DFT results

compound & system & theory & remark & result \\
\hline
O_i near the amorphous SiO$_{2}$/amorphous InGaZnO$_{4}$ interface, model 2 & 6.3 Å into the amorphous InGaZnO4 from interface 2, bonded to 1 Ga + 1 In + 1 Zn at charge +2, bonded to 1 Ga + 1 In + 1 Zn at charge -2 & DFT-r2SCAN & one site in one model; one charge is only metastable; the glass itself may hold the carrier; the same calculation in HSE06 missed its lab check & +2/+1 trap level above the valence band edge of amorphous InGaZnO$_{4}$ -0.17 eV \\
an O vacancy with added NH near the interface of amorphous Al2O3 on amorphous InGaZnO4 & 0.7 Å into the amorphous InGaZnO4 from interface 2 & TASK & one site in one model; one charge is only metastable; the glass itself may hold the carrier; the passivant doesn't stay bonded at the defect; includes a wider rearrangement of the stack; an unsure charge correction; the same calculation in HSE06 missed its lab check & +6/+2 trap level above the valence band edge of amorphous InGaZnO$_{4}$ -0.14 eV \\
Zn_Hf defect near the interface between amorphous HfO$_{2}$ and the amorphous InGaZnO$_{4}$ beneath it & 5.5 Å deep in the a-HfO$_{2}$ layer measured from interface 2, bonded to 7 O & TASK & one site in one model; a metastable level in HSE06; involves a charge at which the stack's own anions bond to each other; the same calculation in HSE06 missed its lab check & 0/-1 trap level above the valence band edge of amorphous InGaZnO$_{4}$ 0.85 eV \\